Computed values

Task: estimate the HSEsol result for CaRhNiSi₂ (I4̄m2).
Answer: V/N 15.4 Å^3/atom

Task: estimate the HSE result for Cd₂Hg₂SeTe₃ (Pmm2).
Answer: V/N 33.7 Å^3/atom

Q: What does LDA give for RbKPdC2 (P3m1)?
A: The V/N is 23.2 Å^3/atom.

Q: What does HISS give for CuMg2GaS4 (I-4)?
A: The V/N is 20.6 Å^3/atom.